Computed values

When the CHOH adsorbate on the Co/Si-terminated CoSi2(110) facet is calculated with rev-vdW-DF2 (remark: this method missed its lab check), the formation energy (against CH4(g), H2O(g) and H2(g)) is 1.35 eV.